rev-vdW-DF2 gives an AbA–BcB–CaC–BcB–AbA–BcB-stacked 6-layer WS2 slab (stacking sequence read from the bottom up, capital letters denote anions) (remark: not checked against measurements; this method probably binds layers somewhat too strongly) an interlayer binding energy (per interface) of 22.58 meV/Å².